Computed values

Within r2SCAN+rVV10 shifted to the HSE06 gap, AuRbGeSe3 (space group C2/m, monoclinic) is found to have a refractive index at long wavelengths of 2.40, an electronic permittivity of 5.76, a refractive index at 589 nm of 2.62, a birefringence at long wavelengths of 0.213, a birefringence at 589 nm of 0.343 and an onset of direct absorption at 1 per μm of 1.90 eV.